formula & case & method & Ge-O Wiberg bond order (bond to the leaving group) & IAO net charge q(Ge) of the central atom [e] & IAO charge q(O) of the leaving atom [e] \\
\hline
second intermediate in the aqueous cleavage of the Ge-O bond of GeF3-OSi(OH)3 (a cluster model of a silicate of Ge) by water & 3 further explicit waters, in pure water, associative path; at this point: adduct & ωB97M-V/SMD//B3LYP-D4 & 0.62 & 1.84 & -1.00 \\